IrNi2Sc4Zn (space group #166) (under uniaxial strain of -0.5% in the [1-100] direction) was studied in DFT-PBEsol, where its computed bandgap equals 0.00 eV.
Within PET-OMat-S (machine-learned potential), SnZn4Se5 (space group I4/mmm) is found to have an average volume per atom of 21.2 Å³ per atom.
Within DFT-PBEsol, ordered Mg0.25Cd0.25Hg0.5S (space group #25) (at the lattice parameters of MgCdHg2Se4) is found to have a Debye temperature from elastic constants of 211.8 K.
Within DFT (LDA), silicon carbide (SiC) (space group #156) (+2% biaxial strain in (11-20), no Poisson relaxation) is found to have an electron effective mass of 0.35 m_e. When unstrained SiC (alpha, wurtzite, P63mc) is measured, the electron mass is 0.6 m_e (300 K).
Within DFT-PBEsol, GeMg6O8 (space group #225) ((001)-plane biaxial strain: +1.6%) is found to have an electron effective mass of 0.35 m_e.
Ag4Sc5Zn (space group #123) ([110] axis strained by -4.5%, remaining dimensions unchanged) was studied in DFT-HSE06, where its average DOS within approximately ±0.2 eV of the Fermi level equals 0.553 states/eV per atom and its uniaxial tensile stress (negative in compression) equals -7.013 GPa.
Within PET-MAD-S 1.6 (machine-learned potential), BaCu2Ga2Y (space group #164) (remark: without LO-TO splitting) is found to have a highest optical phonon frequency at Γ of 199 1/cm.
Within PBEsol+D3, C2H6Cl2SO (space group #4) is found to have an average volume per atom of 11.9 Å³ per atom.
Within DFT-PBEsol, BiO6SbSr2 (space group #148) (at a pressure of 8 GPa) is found to have an electron effective mass of 0.51 m_e.
Ga4GeSb2Te (space group #8) was studied in DFT-PBEsol, where its computed bandgap equals 0.00 eV.
Within DFT-PBEsol, Cu15Ir (space group #187) is found to have a ΔH_f of 0.04 eV/atom.
Within DFT-HSE06, CuPd3Au2Sn8 (space group Pm) is found to have a computed bandgap of 0.00 eV.